First-principles data

reaction PtF(g) + e⁻ → Pt⁺(g) + F⁻(g) + e⁻ | CCSD(T)//ωB97X-D3(BJ) (remark: not checked against measurements; includes a large, rough spin-orbit shift) | thermochemical threshold energy at 0 K: 8.97 eV
gas-phase dissociative ionization e⁻ + TaCl4(StBu) → TaCl4 + StBu⁺ (rearranged) + 2 e⁻ | PBE0-D3(BJ)//ωB97X-D3(BJ) (remark: not checked against measurements) | thermochemical threshold energy at 0 K: 9.04 eV
gas-phase dissociative electron attachment e⁻ + InMe(OH)2 → InMe(OH)⁻ + OH | B2GP-PLYP-D3(BJ)//ωB97X-D3(BJ) (remark: not checked against measurements) | thermochemical threshold energy at 0 K: 2.07 eV
the gas-phase dissociative ionization e⁻ + GeH2Br2 → GeH2Br + Br⁺ + 2 e⁻ | ωB97M-V//ωB97X-D3(BJ) (remark: not checked against measurements) | thermochemical threshold energy at 0 K: 15.05 eV
ion-pair production in the gas phase (e + AlH3 → AlH2⁺ + H⁻ + e) | B2GP-PLYP-D3(BJ)//ωB97X-D3(BJ) (remark: not checked against measurements) | thermochemical threshold energy at 0 K: 10.06 eV
the gas-phase dissociative ionization e⁻ + SnCl4(PH3) → SnCl3(PH3)⁺ + Cl + 2 e⁻ | B2GP-PLYP-D3(BJ)//ωB97X-D3(BJ) (remark: not checked against measurements) | thermochemical threshold energy at 0 K: 10.30 eV
dissociative electron attachment to gas-phase BBr2(SH) yielding Br⁻ and BBr(SH) | PBE0-D3(BJ)//ωB97X-D3(BJ) (remark: not checked against measurements) | thermochemical threshold energy at 0 K: 0.92 eV
the gas-phase dissociative ionization e⁻ + Ta(iPr)Cl4 → TaCl4 + iPr⁺ + 2 e⁻ | PBE0-D3(BJ)//ωB97X-D3(BJ) (remark: not checked against measurements) | thermochemical threshold energy at 0 K: 9.39 eV
gas-phase dissociative ionization e⁻ + Ta(NtBu)(NEt2)2 → Ta(NEt2)2⁺ (rearranged) + NtBu + 2 e⁻ | r2SCAN-D4//ωB97X-D3(BJ) (remark: not checked against measurements; a ground state's spin is unsure) | thermochemical threshold energy at 0 K: 11.28 eV
gas-phase DEA process e⁻ + Cu(OAc) → Cu + OAc⁻ | ωB97M-V//ωB97X-D3(BJ) (remark: not checked against measurements) | thermochemical threshold energy at 0 K: 0.34 eV
the gas-phase dissociative ionization e⁻ + W(CO)5(CNMe) → W(CO)4(CNMe)⁺ + CO + 2 e⁻, CNMe: methyl isocyanide | B2GP-PLYP-D3(BJ)//ωB97X-D3(BJ) (remark: not checked against measurements) | thermochemical threshold energy at 0 K: 9.55 eV
the gas-phase dissociative ionization e⁻ + Sn(SiCl3)Cl3 → SnCl3⁺ + SiCl3 + 2 e⁻ | r2SCAN-D4//ωB97X-D3(BJ) (remark: not checked against measurements) | thermochemical threshold energy at 0 K: 11.12 eV
process NbS(g) + e⁻ → Nb⁺(g) + S(g) + 2e⁻ | PBE0-D3(BJ)//ωB97X-D3(BJ) (remark: not checked against measurements; an atom's spin-orbit lowering may be too small) | thermochemical threshold energy at 0 K: 12.15 eV
dissociative electron attachment to gas-phase GeHCl yielding GeH⁻ + Cl | r2SCAN-D4//ωB97X-D3(BJ) (remark: not checked against measurements) | thermochemical threshold energy at 0 K: 2.72 eV
gas-phase ion-pair formation e⁻ + GaMe(NMe3) → Ga(NMe3)⁺ + CH3⁻ + e⁻ | B2GP-PLYP-D3(BJ)//ωB97X-D3(BJ) (remark: not checked against measurements) | thermochemical threshold energy at 0 K: 7.28 eV
the gas-phase dissociative ionization e⁻ + LaFCl2 → LaCl2⁺ + F + 2 e⁻ | PBE0-D3(BJ)//ωB97X-D3(BJ) (remark: not checked against measurements) | thermochemical threshold energy at 0 K: 12.56 eV
gas-phase dissociative electron attachment e⁻ + ZnMe(NEt2) → Zn(NEt2)⁻ + CH3 | r2SCAN-D4//ωB97X-D3(BJ) (remark: not checked against measurements) | thermochemical threshold energy at 0 K: 1.80 eV
gas-phase dissociative electron attachment e⁻ + MoMe3 → MoMe2⁻ + CH3 | r2SCAN-D4//ωB97X-D3(BJ) (remark: not checked against measurements; a ground state's spin is unsure) | thermochemical threshold energy at 0 K: 2.02 eV
dissociative electron attachment to gas-phase NiHBr yielding NiBr⁻ + H | CCSD(T)//ωB97X-D3(BJ) (remark: not checked against measurements; a ground state's spin is unsure) | thermochemical threshold energy at 0 K: 0.97 eV
gas-phase dissociative ionization e⁻ + SiEtF3 → SiEtF2 + F⁺ + 2 e⁻ | ωB97M-V//ωB97X-D3(BJ) (remark: not checked against measurements) | thermochemical threshold energy at 0 K: 24.48 eV
gas-phase dissociative electron attachment e⁻ + BH2(OSiMe3) → BH(OSiMe3)⁻ (rearranged) + H | ωB97M-V//ωB97X-D3(BJ) (remark: not checked against measurements) | thermochemical threshold energy at 0 K: 3.06 eV
dipolar dissociation (DD) channel e⁻ + RuF(NH2) → [NH2]⁻ + [RuF]⁺ + e⁻ (gas phase) | PBE0-D3(BJ)//ωB97X-D3(BJ) (remark: not checked against measurements) | thermochemical threshold energy at 0 K: 11.04 eV
gas-phase dissociative electron attachment e⁻ + IrCp → Ir⁻ + Cp | ωB97M-V//ωB97X-D3(BJ) (remark: not checked against measurements) | thermochemical threshold energy at 0 K: 1.51 eV
the gas-phase dissociative ionization e⁻ + 4-NCC6H4NH2 → C6H6N⁺ (SMILES Nc1cc[c]cc1) + CN + 2 e⁻, parent molecule: 4-aminobenzonitrile | CCSD(T)//ωB97X-D3(BJ) | thermochemical threshold energy at 0 K: 13.56 eV